Computed values

Calculations on tetragonal intermetallic La2Ni2Pd5In in P4/mbm, tetragonal with r2SCAN meta-GGA yield an absorptive part of the interband relative permittivity at 3 eV of 14 and an absorptive part of the interband relative permittivity at 5 eV of 8.1.